{"compound": "ThPo2", "space_group": "P-3m1, #164", "method": "r2SCAN+rVV10", "hull distance [meV/atom]": 53, "cohesion energy [eV atom⁻¹]": 4.77, "ρ_calc [g cm⁻³]": 8.55, "E_form (SOC) [eV atom⁻¹]": -0.926}